Formula  Case  Method  Remark  E(+2/+1) − EV, with EV of Si₀.₇₅Ge₀.₂₅ [eV]  Energy from the +2/+1 defect transition level up to the Si₀.₇₅Ge₀.₂₅ CBM [eV]  (+2/+1) charge transition level above the VBM of amorphous SiO₂ [eV]  Separation between the amorphous SiO₂ conduction-band edge and the +2/+1 trap level, EC − Et [eV]
interstitial O at the interface between SiO₂ and Si₀.₇₅Ge₀.₂₅(001) strained to the Si lattice  Si₀.₇₅Ge₀.₂₅, 1.7 Å from interface 1, bonding to Si: 3 at charge +2, 2 at charge 0  DFT-HSE06  one site in one model; a metastable level; its rebonding leaves an atom further out short of a bond; this method missed its lab check  0.16  0.75  3.90  3.57